Calculations on the Si adatom on Mo/Si-terminated A15 Mo3Si(100) (ideal cut, lowest-energy termination) with PBEsol + transition-state theory with r2SCAN vibrations (remark: the same calculation in r2SCAN missed its lab check on pure metals' adatoms) yield a log10 of the defect's own diffusion coefficient in cm²/s at 300 °C (along the slower of two perpendicular surface axes) of -9.1, a log10 of the surface mass-transport diffusivity δD in cm³/s at 100 °C (along the slower of two perpendicular surface axes, stoichiometric crystal) of -29.4, a log10 of the surface mass-transport diffusivity δD in cm³/s at 300 °C (along the slower of two perpendicular surface axes, stoichiometric crystal) of -22.6 and a log10 of the surface mass-transport diffusivity δD in cm³/s at 400 °C (along the slower of two perpendicular surface axes, stoichiometric crystal) of -20.7. With DFT-r2SCAN, we obtain for an O atom (bonded to 3 In and 1 Zn; 3.40 Å from the defect) at interstitial H (charge +1; as a hydroxyl; nearest metals In at 2.6 Å, In at 2.6 Å, In at 3.0 Å, Ga at 3.2 Å and In at 3.8 Å) in amorphous multicomponent oxide with In, Ga and Zn cations in a mole ratio of 3:1:1 (remark: such values missed their lab check; a learned potential made the glass) a quadrupole coupling C_Q of ¹⁷O of 3.59 MHz and a field-gradient asymmetry η of 0.47. With DFT-HSE06, we obtain for C on N's site next to a vacancy of O in Si2N2O [Cmc21] (charge +2, spin 1/2, about C1 symmetry, nucleus: N with 3 Si at 1.71 to 1.74 Å, 2.84 Å from the atom with the most spin) a net p spin on the atom (in its PAW sphere) of 0.020 electrons. With DFT-PBEsol, we obtain for a tungsten-for-silicon substitution in zinc-blende GeSi (ordered model, neutral, 2 unpaired electrons) (remark: from a small supercell, whose images affect the defect strongly) a distance from W to Ge (the 4 nearest Ge) of 2.46 Å and a stretching force constant between W and Ge (the 4 nearest Ge) of 10.2 eV/Å². Calculations on low-density amorphous InGaZnO₄ (5.24 g/cm³) with one O atom replaced by F (charge -1, as a fluoride ion, with two electrons trapped near it, with F bonded to Zn at 2.03 Å, In at 2.11 Å) with DFT-r2SCAN (remark: a learned potential made the glass) yield a highest harmonic wavenumber of the defect's atoms, with the host held of 403 cm-1 and a Bader charge of that F of -0.80 e. With HSE06-D3(BJ)//r2SCAN+rVV10, we obtain for the etch step (*Ge)3GeCl + Cl(g) → (*Ge)2GeCl2 + *Ge• (Cl• breaking the Ge-Ge back bond) on Cl-terminated Ge(111) with one Cl per top-layer Ge atom (1.25 nm² cell) (remark: not checked against measurements; without the halogen atom's spin-orbit coupling) an adsorption energy before reaction (negative if bound) of -0.21 eV. With RPBE-D3//r2SCAN+rVV10, we obtain for CoCp2 adsorbed on α-cristobalite SiO2(101) with 2.4 OSiMe3 and 2.4 OH per nm² (coverage 0.61 per nm², intact) (remark: not checked against measurements; distant slab atoms move, so it may depend on the cell's size; one of several forms of this termination) an adsorption energy (negative if bound) of -0.44 eV. Calculations on sulfur replacing arsenic at the intrinsic stacking fault on the (111) plane in aluminum arsenide [#216] (charge +1) with DFT-r2SCAN yield a Bader charge of S (on the site nearest the fault plane) of -1.67 e, a distance from S to its nearest atom (on the site nearest the fault plane) of 2.473 Å, a Bader charge of S (far from the fault) of -1.67 e and a distance from S to its nearest atom (far from the fault) of 2.473 Å.